Calculated properties

When CNH(ads) → NH(ads) + C(ads) on Al-terminated NiAl(100) is calculated with RPBE//rev-vdW-DF2 (remark: not checked against measurements), the reaction energy (each species adsorbed separately) is -0.81 eV. We ran r2SCAN+rVV10//rev-vdW-DF2 on the dissociation of adsorbed SiClCH₃ into adsorbed CH₃ and SiCl on Ni/Si-terminated NiSi(010) (lattice parameters b < a < c) (remark: not checked against measurements) and found that its reaction energy (each species adsorbed separately) is -0.24 eV. We ran optB88-vdW//rev-vdW-DF2 on the reaction Ta(NH3)F5* → Ta(NH2)(HF)F4* on N-terminated ε-TaN(10-11) (remark: this method puts whole depositions too far uphill) and found that its reaction energy (each species adsorbed separately) is 0.99 eV. When the reaction B-N + HCl → B-Cl + H-N of one molecule with one B-N bond in amorphous sp²-BN (single 1.44 Å bond picked for low TS energy, attacked B 3-fold coordinated by N, leaving N 3-fold coordinated by B with its other bonds at 106° and 112° to this one) is calculated with r2SCAN on r2SCAN+rVV10 geometries (remark: the same calculation in r2SCAN+rVV10 missed its lab check on reaction energies; the glass is a bond-switching model), the reaction energy (from the free gas and the empty glass, negative if favourable) is -1.00 eV. We ran r2SCAN+rVV10 on the reaction Ga-O + HBr → Ga-Br + H-O of one molecule with one Ga-O bond in amorphous-phase InGaZnO₄ (one scissile bond of 1.91 Å chosen for a low-energy product, 5 O around the attacked Ga, 3 Ga around the leaving O at 125° and 131° to the scissile bond) (remark: this method missed its lab check on reaction energies; a learned potential made the glass; other bonds change too; the search is unsure in glasses with a metal; the molecule falls apart with no barrier; includes a lasting rearrangement of the glass) and found that its reaction energy (from the free gas and the empty glass, negative if favourable) is -0.99 eV. We ran rev-vdW-DF2 on r2SCAN+rVV10 geometries on the reaction Si-H + CH3OH → Si-OCH3 + H2 of one molecule with one Si-H bond in a-Si:H with 10 at.% H (H₁₂Si₁₀₈ model) (on average for 3 bonds taken as representative) (remark: the same calculation in r2SCAN+rVV10 missed its lab check on reaction energies; a learned potential made the glass; some cells of the glass have a lower form) and found that its reaction energy (from the free gas and the empty glass, with the by-product removed to the gas, negative if favourable) is -0.02 eV. We ran r2SCAN+rVV10//rev-vdW-DF2 on CCHCHCCHC(ads) → CHCHCCHC(ads) + C(ads) on tetragonal MoSi₂(110) with mixed Mo–Si termination (remark: not checked against measurements) and found that its reaction energy (each species adsorbed separately) is 0.37 eV. We ran rev-vdW-DF2 on the reaction Ti(N(CH3)2)2Cl* → Ti(N(CH3)2)Cl* + N(CH3)2* on Si/Ti-terminated Ti5Si3(0001) (remark: this method puts whole depositions too far uphill; the program warned about an electronic state) and found that its reaction energy (each species adsorbed separately) is -0.11 eV. We ran HSE06-D3(BJ)//r2SCAN+rVV10 on the reaction GeH3SiH3(g) → GeH2SiH3* + H* (dissociative adsorption) at facing atoms of two dimer rows (bare Si and bare Si) on (2×1) Si(001) at zero adsorbate coverage (calculated in a cell of 2.36 square nanometers) (remark: not checked against measurements; a state with two lone dangling bonds may have a lower, spin-polarized form) and found that its reaction energy (from the separated reactants to the product) is -2.57 eV. We ran rev-vdW-DF2 on SiHCl₃* → SiHCl₂* + Cl* on Co/Si-terminated CoSi(100) with 8.5 Cl/nm² preadsorbed (1.17 nm² of surface per periodic cell) (remark: not checked against measurements; the surface itself rearranges; the layer rearranges into a higher form than its reference, and a lower one may exist) and found that its reaction energy (each species adsorbed separately) is 2.04 eV. When the ligand transfer F* + AlCl(CH3)2 → Cl* + AlF(CH3)2, which hands Cl to a top Sn atom (originally bonded to 5 O and 1 F) on rutile-structured SnO₂(110) after surface fluorination to 9.3 F/nm² (simulation cell with a 1.29 nm² cross-section parallel to the surface) is calculated with HSE06-D3(BJ)//r2SCAN+rVV10 (remark: not checked against measurements; other bonds change too; sensitive to the slab's thickness), the reaction energy (from the separated reactants to the separated products) is -0.53 eV. We ran RPBE//rev-vdW-DF2 on the reaction Mo(CH2CHCH2)Cp(CO)2* + H* → MoCp(CO)2* + CH3CHCH2* on Mo(111) (remark: this method puts whole depositions too far uphill) and found that its reaction energy (each species adsorbed separately) is -0.27 eV. We ran PBE0-D3(BJ) on r2SCAN+rVV10 geometries on the reaction Si-O + H2 → Si-H + H-O of one molecule with one Si-O bond in amorphous-phase La₂Si₂O₇ (for a representative 1.61 Å bond between the Si under attack (bound to 4 O) and the leaving-group O (bound to 1 Si and 2 La, at 100° and 143° to the bond)) (remark: the same calculation in r2SCAN+rVV10 missed its lab check on reaction energies; a learned potential made the glass; other bonds change too; the search is unsure in glasses with a metal; the attacked bond doesn't fully break) and found that its reaction energy (from the free gas and the empty glass, negative if favourable) is 1.05 eV. We ran ωB97M-V//r2SCAN+rVV10 on the etch step *GaCl2 + *N + HF(g) + HF(g) → *GaCl2-F + *N-H + HF(g), where F is shared with Ga and Ga (HF splitting its H-F bond over GaCl2 and N, with a second HF as the proton's relay) on GaN(0001) at θ(Cl) = 0.75 ML with respect to top-layer Ga (simulation cell with a 1.05 nm² cross-section parallel to the surface) (remark: not checked against measurements; other bonds change too; the polar slab has an unscreened field; the product isn't quite the equation's) and found that its reaction energy (from the separated reactants to the separated products) is 0.70 eV and its reaction energy (from the separated reactants to the adsorbed products, before desorption) is 0.64 eV. We ran rev-vdW-DF2 on the reaction HCOOH* → COOH* + H* on Ru(0001) precovered with 2.5 acac per nm² (1.59 nm² cell, acac: acetylacetonate) (remark: not checked against measurements) and found that its reaction energy (each species adsorbed separately) is -0.77 eV. When the reaction Si-CH3 + CH3OH → Si-OCH3 + CH4 of one molecule with one Si-CH3 bond in OSG (SiCOH) with one methyl group per three Si atoms (modeled as Si₃₀C₁₀O₅₅H₃₀) (site selected as typical, Si–C distance 1.84 Å, first shell of 3 O and 1 C for the attacked Si, 3 H and 1 Si for the leaving C, Si–C–neighbor angles 109°, 111°, 112°) is calculated with PBE0-D3(BJ) on r2SCAN+rVV10 geometries (remark: the same calculation in r2SCAN+rVV10 missed its lab check on reaction energies; the glass is a bond-switching model), the reaction energy (from the free gas and the empty glass, with the by-product removed to the gas, negative if favourable) is -1.17 eV.